First-principles data

CsLiSO4 (P63), neutral O vacancy (5-fold site), 28-atom cell / DFT (LDA) / theoretical width of the largest electronic gap close to EF 3.566 eV / theoretical electronic gap between occupied and empty levels 3.566 eV
ordered Ge0.5SiSn0.5C (P3m1, No. 156), P atom occupying a C lattice site (next to 4 Si), 1 of 8 replaced / vdW-DF-cx / near-Fermi-level density of states (DOS, window half-width ≈ 0.4 eV) 0.131 states/eV per atom
BiSbSeTe2 (Pm), sheet, 1 layer / PET-MAD-S 1.6+D3(BJ) (machine-learned potential) / ΔEf -0.21 eV/atom
Ga2InAs3 (110) (Cmc2_1, No. 36), film thickness 8.0 Å / PBE+D3(BJ) (remark: doubtful: it includes the strain energy of another functional's geometry) / E_surf 0.65 J m⁻²
VTiSi2 (100) (Immm, No. 71), film thickness 6.8 Å / RPBE (remark: doubtful: it includes the strain energy of another functional's geometry) / E_surf 1.52 J m⁻²
In2AlPSb2 (Cm) / PBE+D3(BJ) (remark: doubtful: it includes the strain energy of another functional's geometry) / ΔEf -0.11 eV/atom
tin(IV) fluoride (I4/mmm, No. 139), isolated sheet, 2L / r2SCAN+D3(BJ) / ionization energy 11.32 eV
SnHfS4 (P2_1, No. 4), Cl atom occupying a S lattice site (site 4 of 4), 1 of 16 replaced / DFT-PBEsol / lattice parameter along the a axis 6.218 angstrom / b lattice parameter 6.216 angstrom / c lattice constant 6.621 angstrom / mean dopant–neighbour distance over the 3 closest atoms 2.683 angstrom / change in average atomic volume -0.030 %